{"formula": "amorphous In-Ga oxide (In:Ga = 1:5)", "case": "O atom (neighbours Ga at 1.85 Å (which has 4 O), Ga at 1.87 Å (4 O), Ga at 2.04 Å (5 O); 2.33 Å from the defect) at interstitial H (charge -1; as H on metal; nearest metals Ga at 1.5 Å, Ga at 2.7 Å, Ga at 2.9 Å, In at 3.2 Å and Ga at 3.3 Å)", "xc": "LAK ΔSCF on r²SCAN geometries", "remark": "not checked against measurements; a learned potential made the glass; usually not the lowest form at this charge; includes a lasting rearrangement of the glass; without the cell's charged background, about 0.2 eV higher per unit of positive charge", "oxygen 1s core-level binding energy minus its mean value in the film without defects [eV]": -0.23}
{"formula": "m-ZrO₂", "case": "C_O, on the O site with 3 Zr neighbours at a mean 2.09 Å, net spin 1 μB at charge +3 and 2 μB at charge +2", "xc": "r2SCAN meta-GGA", "remark": "it has rearranged away from the named sites; one charge is never the lowest (negative U); the spin is unsure; this method missed its lab check", "(3+/2+) level relative to the valence band maximum [eV]": 2.26, "(3+/2+) level's depth below the conduction band minimum [eV]": 1.89}
{"formula": "a-InGaZnO₄ (cooling rate 3 K/ps)", "case": "metal atom (of those within 4 Å) whose 1s level changes most at interstitial H (charge +1)", "xc": "LAK on r²SCAN geometries", "remark": "such values missed their lab check, which had only other elements; a learned potential made the glass; some sites include a lasting rearrangement of the glass", "mean absolute ¹¹⁵In NQCC (C_Q) for 18 sites occupied by In [MHz]": 252, "¹¹⁵In nuclear quadrupole coupling constant C_Q (absolute value, minimum over 18 indium sites) [MHz]": 138, "¹¹⁵In quadrupole coupling e²qQ/h (C_Q), largest magnitude among 18 sites occupied by In [MHz]": 355, "standard deviation (1σ) of the magnitude of the ¹¹⁵In quadrupolar coupling constant C_Q over 18 In sites [MHz]": 60, "site-averaged magnitude of C_Q for ¹¹⁵In coordinated to 5 O (9 sites) [MHz]": 274, "site-averaged magnitude of C_Q for ¹¹⁵In coordinated to 6 O (9 sites) [MHz]": 230}
{"formula": "amorphous In-Ga oxide (In:Ga = 1:1)", "case": "O atom (bonded to 1 In and 2 Ga at 1.88 to 2.27 Å), defect-free, quenched sample 7", "xc": "r²SCAN with semicore states", "remark": "such values missed their lab check; a learned potential made the glass", "electric quadrupole coupling constant C_Q of the O-17 nucleus [MHz]": 6.71}
{"formula": "hydroxylated α-Al₂O₃(0001) (15.3 bridging OH/nm²)", "case": "surface O atom (bonded to 2 Al, and to Al of the adsorbate; accepting an H bond from O; level with the adsorbate-free surface's top heavy atom) beside the adsorbed product of the step O-AlMe2* + O → O-AlMe(CH2)* + OH (earlier: AlMe3 monomer binds at O-H and loses Me as CH4), coverage 0.73 per nm²", "xc": "HSE06 ΔSCF on r²SCAN+rVV10 geometries", "remark": "its lab check passed, but had no case like this; the product may have lower forms", "EB(O 1s) (adsorbate-free surface E_vac = 0, calibrated to one experimental line) [eV]": 534.02, "O 1s relative binding energy (substrate line set to zero) [eV]": -0.13}
{"formula": "perovskite LaLuO3", "case": "(110) film at -2% biaxial strain, space group Pnma", "xc": "r²SCAN+rVV10", "remark": "not checked against measurements", "average bond length at the La sites [Å]": 2.487, "shortest La bond length [Å]": 2.349, "effective CN of La atoms": 6, "maximum La displacement from the ideal position [Å]": 0.32, "average bond length at the Lu sites [Å]": 2.179, "shortest Lu bond length [Å]": 2.164}
{"formula": "substitutional Cu on Mo sites at the (114)[11̄0] symmetric tilt grain boundary of C11b-MoSi₂", "case": "one solute atom per 0.81 nm²", "xc": "DFT (PBEsol)", "remark": "not checked against measurements; the fracture surfaces are metastable", "change in Griffith work of interfacial separation per solute atom (Rice-Wang, negative if embrittling), solute at the energetically preferred site on either fracture surface [eV]": -1.70}
{"formula": "Zn/Ti co-substituted AlN in the layered hexagonal phase, kept flat, with cation-site fractions of 8.33% and 8.33%, respectively", "case": "clamped to the wurtzite phase's (0001) plane at +1% biaxial strain, one quasi-random Al40Zn4Ti4N48 cell", "xc": "r²SCAN+rVV10", "average effective coordination number of N": 3.7, "d_mean(N), bond length [Å]": 1.865}
{"formula": "AlN", "case": "As_N, net spin 1 μB at charge +3 and 2 μB at charge +2", "xc": "DD-r²SCAN + one-dimensional multiphonon theory with HSE06 coupling", "remark": "the spin is unsure; one vibration describes it poorly; the repulsion is overstated; such values missed their lab check badly, and real capture can be far faster", "σp (direct multiphonon, 300 K, q = +2) [cm²]": 1.9e-20}
{"formula": "amorphous Ga-Zn oxide (Ga:Zn = 1:5)", "case": "O atom (bonded to 1 Ga and 3 Zn; 3.50 Å from the defect) at interstitial H (charge -1; as a hydroxyl; nearest metals Zn at 2.5 Å, Zn at 2.5 Å, Zn at 2.8 Å, Zn at 2.9 Å and Ga at 3.0 Å)", "xc": "r2SCAN meta-GGA", "remark": "such values missed their lab check; a learned potential made the glass; metals trap two of the electrons, and in HSE06 such forms are almost never as stable as charge +1; includes a lasting rearrangement of the glass", "electric quadrupole coupling constant C_Q of the O-17 nucleus [MHz]": 2.98, "EFG tensor asymmetry": 0.54}
{"formula": "a-InGaZnO (In:Ga:Zn = 3:2:1)", "case": "In atom (bonded to 4 O at 2.00 to 2.17 Å), defect-free, quenched sample 8", "xc": "r²SCAN with semicore states", "remark": "such values missed their lab check, which had only other elements; a learned potential made the glass", "¹¹⁵In NMR quadrupolar coupling parameter C_Q [MHz]": -468}
{"formula": "volume diffusion of Sb in fcc Ir", "xc": "DFT (PBEsol)", "remark": "the same calculation in r2SCAN missed its lab check", "migration energy of the substitutional antimony–iridium vacancy complex [eV]": 2.83}
{"formula": "F-terminated bixbyite In₂O₃(111) (3.4 F nm⁻²)", "case": "ligand transfer F* + HBr → Br* + HF, which hands Br to a top In atom (originally bonded to 3 O and 3 F), 1.78 nm² cell", "xc": "rev-vdW-DF2//r²SCAN+rVV10", "remark": "r2SCAN+rVV10 missed its lab check on barriers; a barrierless path may exist; a more strongly bound state lies off this path; the reagent may bind far more strongly at the surface's O", "effective activation energy Ea,eff (largest uphill climb from any state to a later one, desorption included) [eV]": 0.48}
{"formula": "the reaction SiI3CH3* → CH3* + SiI3* on Si/Ti-terminated C54-TiSi2(131) (axes a < b < c)", "xc": "optB88-vdW//rev-vdW-DF2", "remark": "not checked against measurements; an adsorbate has partly split", "reaction energy relative to isolated adsorbed species, without coadsorbate interactions [eV]": -0.09}
{"formula": "an SnS-type monolayer of SiGeSe2 (Si and Se above, Ge and Se below)", "case": "second-lowest form kept from a search in a 2×2 cell, on the polar form's lattice, space group P1", "xc": "r²SCAN+rVV10", "remark": "not checked against measurements; the gap closes away from the polar form, so it's sensitive to the k-mesh; only roughly relaxed, and may have returned to the polar or another known form", "relative energy (polar phase set to zero) [meV per 4-atom cell]": -5.00}
{"formula": "gaseous V(NtBu)Br3⁻", "case": "doublet, anion of: tribromo(tert-butylimido)vanadium", "xc": "ωB97X-D3(BJ)", "zero-point energy [eV]": 3.528}